DFT results

trigonal NbReS<sub>2</sub>Se<sub>2</sub> in P3m1, trigonal was studied in SevenNet-l3i5 (machine-learned potential) (remark: doubtful: it includes the strain energy of another functional's geometry), where its heat of formation equals -0.5 eV atom⁻¹.
Within PBE+U, monoclinic GdPd<sub>3</sub>As<sub>2</sub> in C2/m, monoclinic is found to have a heat of formation of -0.8 eV atom⁻¹.
Within SevenNet-l3i5+D3(BJ) (machine-learned potential), InGa2Sb3 in P63mc is found to have a heat of formation of -0.1 eV atom⁻¹.
Sc3GaN4 in R-3m was studied in PET-MAD-S 1.6 (machine-learned potential), where its heat of formation equals -1.7 eV atom⁻¹.
Within r²SCAN, trigonal ScGe<sub>2</sub>SbSe<sub>5</sub> in P3m1, trigonal (remark: doubtful: it includes the strain energy of another functional's geometry) is found to have a heat of formation of -0.7 eV atom⁻¹.
Within MACE-MPA-0 (machine-learned potential), orthorhombic HfZrO<sub>4</sub> in Pmmn, orthorhombic is found to have a heat of formation of -3.6 eV atom⁻¹.
Ta2Ag in I4/mcm was studied in PBEsol (remark: doubtful: it includes the strain energy of another functional's geometry), where its heat of formation equals 0.5 eV atom⁻¹.
Within PBE, rhombohedral Cd<sub>2</sub>BiTaO<sub>6</sub> in R-3, rhombohedral is found to have a heat of formation of -1.7 eV atom⁻¹.
Within PBE, rhombohedral Ag<sub>2</sub>TaNbO<sub>6</sub> in R-3, rhombohedral (remark: doubtful: it includes the strain energy of another functional's geometry) is found to have a heat of formation of -1.9 eV atom⁻¹.
Within PET-OMAD-S (machine-learned potential), cubic BiSb in Pm-3m, cubic is found to have a heat of formation of 0.1 eV atom⁻¹.
orthorhombic Na<sub>3</sub>PS<sub>2</sub>Se<sub>2</sub> in Fmm2, orthorhombic was studied in r²SCAN, where its heat of formation equals -1.0 eV atom⁻¹.
Within SevenNet-0 (machine-learned potential), tetragonal Sr<sub>2</sub>ZrRuO<sub>6</sub> in P4/mmm, tetragonal (remark: not the ground state) is found to have a heat of formation of -2.5 eV atom⁻¹.
orthorhombic KLaZr<sub>2</sub>O<sub>6</sub> in Amm2, orthorhombic was studied in LDA (remark: doubtful: it includes the strain energy of another functional's geometry), where its heat of formation equals -3.6 eV atom⁻¹.
rhombohedral CoPdSi<sub>4</sub> in R-3m, rhombohedral was studied in PBEsol, where its heat of formation equals -0.4 eV atom⁻¹.
In the lab, HfO2 (phase not stated) shows a formation enthalpy of -271 kcal/mol (298 K). rutile HfO<sub>2</sub> was studied in PBE, where its heat of formation equals -3.6 eV atom⁻¹.
monoclinic NiRuCl<sub>6</sub> in C2, monoclinic was studied in PBE+D3(BJ), where its heat of formation equals -0.7 eV atom⁻¹.